Calculated properties

Hf4S2Se5Te (P3m1, #156) by HSE06+D3(BJ) => theoretical electronic band gap 0.00 eV
GeC (P-4m2), on the lattice of SiC by LDA+SOC => theoretical electronic band gap 0.00 eV
C2H8BrN (C2/m) by ωB97X => theoretical electronic band gap 10.69 eV
NbAlPb2O6 (Fm-3m, #225), +2.4% uniaxial strain along [110], other dimensions held by DD-RSH-CAM => theoretical electronic band gap 4.46 eV